NbB on H-terminated diamond(110) | r2SCAN with HSE06 band edges (remark: this method failed its lab check) | Schottky barrier to the conduction band: 3.78 eV | Schottky barrier to the valence band: 1.51 eV
LaB6 on O-terminated diamond(001) | r2SCAN with HSE06 band edges (remark: this method failed its lab check) | Schottky barrier to the conduction band: 4.52 eV | Schottky barrier to the valence band: 0.78 eV